First-principles data

- Hg8In (#139): vdW-DF-cx enthalpy of formation -0.01 eV atom⁻¹